Calculated properties

| formula | symmetry | case | functional | remark | result | expt. |
|---|---|---|---|---|---|---|
| La4N2O | R-3m | (11-20) slab, 7.2 Å film | DFT (PBEsol) | - | E_vac − E_F 2.62 eV | - |
| Pb2HfNbO6 | I4mm | neutral Nb-on-Pb antisite (Nb(Pb)), 30-atom cell | DFT-LDA | - | mean density of states in a window of roughly ±0.4 eV centred on E_F 0.305 states/eV per atom | - |
| Y5Ir2Sb | Fmmm | - | r2SCAN meta-GGA | - | mean density of states in a window of roughly ±0.4 eV centred on E_F 0.800 states/eV per atom | - |
| InAl7PAs7 | Cm | neutral In-on-Al antisite (site 2 of 5), 32-atom cell, from the pure elements | HSE06 hybrid DFT | doubtful: it includes the strain energy of another functional's geometry | energy of formation 0.74 eV | - |
| NbMoO4 | I-4m2 | neutral Mo vacancy, 30-atom cell | r2SCAN+SOC | - | mean density of states in a window of roughly ±0.4 eV centred on E_F 0.428 states/eV per atom | - |
| HfZrAg | P4/nmm | Pb-on-Ag substitution (Pb(Ag)), 1 in 8 | HSE12 | - | mean density of states in a window of roughly ±0.4 eV centred on E_F 0.635 states/eV per atom | - |
| Sc2S2BrI | Pmm2 | two-dimensional structure, 2 layers | r2SCAN+D3(BJ) | - | cleavage energy E_cl 0.23 J m⁻² | - |
| Sn2SiSeS3 | Cm | - | PBE0 | doubtful: it includes the strain energy of another functional's geometry | ΔH_mix relative to Sn2SiSe4 (Cm) and Sn2SiS4 (Cm) -12.82 meV per atom | - |
| Ba2IrZnO6 | Fm-3m | Cl-on-O substitution (Cl(O)), 1 in 18 | DFT (PBEsol) | not the ground state | substitution energy E_sub 1.74 eV | - |
| Hf6TiN7 | R-3 | neutral N-site vacancy (V(N)) (next to 5 Hf and 1 Ti), 28-atom cell, from the pure elements | r2SCAN meta-GGA | doubtful | energy of formation 3.45 eV | - |
| RhZnSb | F-43m | (110) slab, 8.6 Å film | HSE06 hybrid DFT | doubtful: it includes the strain energy of another functional's geometry | surface energy γ 1.00 J m⁻² | - |
| TiVO3 | R3c | Mn-on-vanadium substitution (Mn(V)), 1 in 8 | AM05 | - | net spin magnetic moment per cell 2 Bohr magnetons; largest on-site spin moment 4.192 Bohr magnetons | - |
| HfZrS4 | C2/m | two-dimensional structure, 1 layer | r2SCAN+D3(BJ) | - | theoretical direct band gap 1.550 eV | - |
| Hf2Ti7MnNb2N12 | I4mm | middle pair | r2SCAN+rVV10 | - | mean density of states in a window of roughly ±0.4 eV centred on E_F 0.391 states/eV per atom; spin polarisation in the vicinity of the Fermi level -1.30 %; net spin magnetic moment per cell 8.223 Bohr magnetons; largest on-site spin moment 3.798 Bohr magnetons | - |
| AgCu3Ni2Sn2 | R-3m | - | MACE-MPA-0 (machine-learned potential) | - | frequency of the lowest Γ-point optical mode (negative values denote imaginary frequencies) 60.11 cm⁻¹ | - |
| YNi4Ge | Cmmm | - | r2SCAN meta-GGA | - | mean density of states in a window of roughly ±0.4 eV centred on E_F 0.645 states/eV per atom | - |
| NbV3S8 | Imm2 | - | r2SCAN+D3(BJ) | - | formation energy -1.15 eV per atom | - |
| AcGaF6 | R-3m | - | PET-MAD-S 1.6 (machine-learned potential) | - | formation energy -3.76 eV per atom | - |
| Ir2Si | Pnma | Al-on-Si substitution (Al(Si)), 1 in 8 | r2SCAN meta-GGA | - | unit cell dimension a 5.274 angstrom; unit cell dimension b 3.994 angstrom; length of lattice vector c 7.681 angstrom; ⟨d_NN⟩ (dopant site, 7-fold coordination) 2.527 angstrom; volume change per atom 0.255 % | - |
| TiCu2 | Fd-3m | vanadium-on-Ti substitution, 1 in 8 | r2SCAN meta-GGA | doubtful | net spin magnetic moment per cell 15.93 Bohr magnetons | - |
| Zn2SiO4 | R-3 | Al substituting for Zn (site 1 of 2), 1 in 12 | r2SCAN meta-GGA | - | theoretical max. energy gap near E_F 3.429 eV; theoretical E_gap (HOMO-LUMO) 0.000 eV | undoped Zn2SiO4 (willemite, R-3): band gap 5.4 eV |
| Ta7Ir | Pm-3 | neutral Ta vacancy (12-fold site), 32-atom cell | r2SCAN meta-GGA | - | average displacement of first-nearest-neighbor atoms away from the defect site 0.012 angstrom; maximum host-atom displacement Δr_max 0.030 angstrom | - |
| ZrMoHfTaC2N2 | C2/m | - | DFT (PBEsol) | doubtful: the cell and its end members may not have kept one structure | ΔH_mix relative to Zr2HfTaC2N2 (C2/m) and Mo2HfTaC2N2 (C2/m) -37.78 meV per atom | - |
| La6Sn3O2 | I4/mmm | - | r2SCAN+D3(BJ) | - | formation energy -1.72 eV per atom | - |